{"compound": "monoclinic B3InN4", "space_group": "Cm, #8", "method": "HSE06", "computed direct band gap [eV]": 1.441}
{"compound": "tetragonal lithium strontium niobium oxide (Li2SrNb2O7)", "space_group": "I4/mmm, #139", "system": "(001)-plane biaxial strain: +1%, cell clamped out of plane", "method": "HSE06", "computed direct band gap [eV]": 3.489, "strain energy [meV per atom]": 2.833, "⟨σ∥⟩ (tension positive) [GPa]": 4.223}